First-principles data

Q: What does MACE-MPA-0 (machine-learned potential) give for Zn<sub>8</sub>S<sub>6</sub>TeSe (Pm, No. 6)?
A: The cell volume per atom is 21.7 Å3/atom.

Q: What does r2SCAN give for Cu7Al (Fm-3m) (on the lattice of Rh7Al) (remark: without LO-TO splitting)?
A: The highest Γ-point phonon frequency is 231 cm⁻¹.

Task: estimate the LDA result for Zn2GeSiP4 (I-4).
Answer: K<sub>0</sub> 93 GPa

Task: estimate the SevenNet-0 (machine-learned potential) result for Sn<sub>3</sub>SbO<sub>4</sub>F<sub>3</sub> (R3, No. 146).
Answer: formation enthalpy -1.68 eV/atom

Q: What does PBEsol give for Bi<sub>2</sub>O<sub>2</sub>ClBr (P4mm, No. 99)?
A: The formation enthalpy is -1.31 eV/atom.

Task: estimate the PBEsol+D3(BJ) result for MgHg<sub>3</sub>S<sub>2</sub>Te<sub>2</sub> (Amm2, No. 38).
Answer: calculated band gap 0.00 eV

Task: estimate the CHGNet 0.3.0 (machine-learned potential) result for Cu<sub>2</sub>HgSiS<sub>4</sub> (Pc, No. 7).
Answer: lowest Γ-point phonon frequency excluding acoustic modes (imaginary reported as negative) 28.52 cm⁻¹

Q: What does revTPSS give for rutile WO2 (P42/mnm) (-0.5% biaxial strain in the (100) plane)?
A: The calculated band gap is 0.00 eV.

Task: estimate the SevenNet-l3i5 (machine-learned potential) result for cubic perovskite KTO ([001] axis strained uniaxially by -1.2%).
Answer: ΔE vs. the undeformed cell 2.364 meV atom⁻¹ and tension-positive uniaxial stress -4.890 GPa

Task: estimate the r2SCAN result for LiSr<sub>2</sub>CuO<sub>4</sub> (P4/mmm, No. 123).
Answer: conduction-band effective mass 1.24 m₀

Task: estimate the r2SCAN result for MgAg2SnSe4 (I-42m) (-0.5% biaxial strain in the (100) plane) (remark: without LO-TO splitting).
Answer: highest Γ-point phonon frequency 280 cm⁻¹

Task: estimate the HSE06 result for ScAgCuIn (F-43m, No. 216) ((001) in-plane biaxial strain of -2%).
Answer: cell volume per atom 17.8 Å3/atom

Task: estimate the LDA result for B2 TiRu ([111] axis strained uniaxially by -3%).
Answer: electronic density of states near the Fermi level (within about 0.2 eV) 0.264 states/eV per atom, average v<sub>F</sub> 7.512 10⁵ m/s, ΔE vs. the undeformed cell 10.61 meV atom⁻¹ and tension-positive uniaxial stress -8.249 GPa

Q: What does PBEsol give for Mn2FeZn (P4/mmm)?
A: The ρ is 8.283 g cm⁻³, the mean NN distance is 2.472 Å, the cell length a is 3.929 Å, the unit-cell edge length c is 3.002 Å and the Zn-site bond length averaged over the 12 nearest neighbours is 2.574 Å.

Q: What does r2SCAN give for Cs3TaS2Se2 (Fmm2) (+2% biaxial strain in the (001) plane)?
A: The calculated band gap is 2.87 eV.

Task: estimate the r2SCAN result for CsRbK<sub>2</sub>Br<sub>4</sub> (P2/m, No. 10).
Answer: static relative permittivity 5.1

Q: What does PBEsol give for Zn7SeTe6 (R3m)?
A: The lowest Γ-point phonon frequency excluding acoustic modes (imaginary reported as negative) is 23.76 cm⁻¹, the mean κ<sub>lat</sub> (T = 300 K) is 10.94 W/m·K, the lattice contribution to the thermal conductivity normal to the c axis at 300 K is 11.13 W/m·K, the c-axis lattice thermal conductivity at 300 K is 10.57 W/m·K and the isotropic average of the lattice thermal conductivity tensor at 300 K in the absence of isotopic disorder is 11.29 W/m·K.

Task: estimate the r2SCAN result for Fr<sub>2</sub>KSbH<sub>2</sub>F<sub>4</sub> (I4/mmm, No. 139).
Answer: conduction-band effective mass 0.73 m₀

Q: What does PET-OMat-S (machine-learned potential) give for B<sub>4</sub>N<sub>2</sub>PAs (P3m1, No. 156)?
A: The G<sub>H</sub> is 137.0 GPa, the modulus of elasticity (Hill average) is 332.7 GPa, the elastic tensor component C<sub>11</sub> is 336.3 GPa, the elastic tensor component C<sub>12</sub> is 110.0 GPa, the elastic tensor component C<sub>13</sub> is 80.66 GPa and the elastic tensor component C<sub>33</sub> is 562.3 GPa.

Task: estimate the PET-OMat-S (machine-learned potential) result for In<sub>4</sub>BSb<sub>5</sub> (R3m, No. 160).
Answer: lowest Γ-point phonon frequency excluding acoustic modes (imaginary reported as negative) 24.26 cm⁻¹

Task: estimate the r2SCAN result for Sc<sub>2</sub>ZnGeO<sub>6</sub> (R3, No. 146).
Answer: harmonic mean of the directional hole effective masses 1.573 m₀

Task: estimate the PBEsol result for Ba2SnS4 (P21/m).
Answer: average ε<sub>∞</sub> 5.322 and n<sub>avg</sub> (long-wavelength limit, mean over directions) 2.307

Q: What does r2SCAN give for strontium molybdate (SrMoO<sub>4</sub>) (C2/c, No. 15)?
A: The ρ is 4.716 g cm⁻³, the mean NN distance is 1.918 Å, the cell length a is 11.92 Å, the b is 5.783 Å, the unit-cell edge length c is 5.783 Å and the angle β between the conventional lattice vectors a and c is 119.0 °.
As measured, SrMoO4 (scheelite, I41/a) has a density of 4.662 g/cm³.

Q: What does r2SCAN give for Al<sub>2</sub>BiSbO<sub>8</sub> (Cmmm, No. 65)?
A: The harmonic mean of the directional hole effective masses is 1.349 m₀, the G<sub>H</sub> is 118.5 GPa, the modulus of elasticity (Hill average) is 299.9 GPa, the ν<sub>H</sub> is 0.265, the v<sub>L</sub> (polycrystal) is 7.469 km s⁻¹ and the polycrystalline shear wave velocity is 4.220 km s⁻¹.

Q: What does LDA give for Co<sub>3</sub>AgC (Pm-3m, No. 221)?
A: The cell volume per atom is 10.4 Å3/atom.

Task: estimate the SevenNet-l3i5 (machine-learned potential) result for TiNb<sub>3</sub>CN<sub>3</sub> (Pm-3m, No. 221).
Answer: formation enthalpy -1.04 eV/atom

Task: estimate the r2SCAN result for Sc<sub>2</sub>HfPd (P4/mmm, No. 123).
Answer: electronic density of states near the Fermi level (within about 0.2 eV) 1.097 states/eV per atom, average v<sub>F</sub> 3.048 10⁵ m/s, direction-averaged Drude plasma frequency 4.331 eV, ω<sub>p</sub> (basal plane) 4.924 eV, intraband plasma frequency ω<sub>p</sub> (E ∥ c) 2.792 eV and direction-averaged resistivity scaling figure of merit (ρ<sub>0λ</sub>) 9.586 10⁻¹⁶ Ω m²

Q: What does MVS give for Ti<sub>2</sub>Pt (I4/mmm, No. 139)?
A: The electronic density of states near the Fermi level (within about 0.2 eV) is 0.533 states/eV per atom and the average v<sub>F</sub> is 5.271 10⁵ m/s.

Task: estimate the LDA result for Fe<sub>6</sub>Co<sub>2</sub>NiPd<sub>3</sub> (C2/m, No. 12).
Answer: electronic density of states near the Fermi level (within about 0.4 eV) 1.102 states/eV per atom, spin polarization P close to the Fermi level -29.06 % and maximum atom-resolved spin moment 2.600 μ_B

Q: What does PET-OMat-S (machine-learned potential) give for Co<sub>2</sub>ZnGe<sub>2</sub> (P-3m1, No. 164) (remark: without LO-TO splitting)?
A: The highest Γ-point phonon frequency is 287 cm⁻¹.

Q: What does PBEsol give for InGaZnO4 (R3m) (-1% biaxial strain in the (11-20) plane)?
A: The ΔE vs. the undeformed cell is 2.068 meV atom⁻¹ and the average in-plane normal stress (+ tensile, − compressive) is -2.363 GPa.

Q: What does PBEsol give for orthorhombic strontium cadmium oxide SrCdO2 (Pnma) (cell parameters taken from SrZnO2) (remark: doubtful)?
A: The static relative permittivity is 12.8.